Computed values

At the r2SCAN level, a (1 0 0)-oriented Pt4Si surface (No. 129) (d_slab = 7.9 Å) shows a computed band gap of 0.0 eV.